First-principles data

| formula | space group | system | theory | κph [W m-1 K-1] | lattice contribution to thermal conductivity in the isotopically pure limit [W m-1 K-1] | lattice thermal conductivity κL for 100 nm grains [W m-1 K-1] | lattice thermal diffusivity (D_lat) [mm²/s] | isochoric heat capacity per unit volume [MJ/(m³ K)] | heat-capacity-weighted anharmonic linewidth (% of frequency) |
|---|---|---|---|---|---|---|---|---|---|
| CoCsHoSe₃ | Cmcm | at a temperature of 300 K | r2SCAN+rVV10 | 1.7 | 1.7 | 1.3 | 1.2 | 1.38 | 1.7 |
| BeO₄S | I4̄ | at a temperature of 600 K | r²SCAN | 6.3 | 6.3 | 5.5 | 2.2 | 2.91 | 2.8 |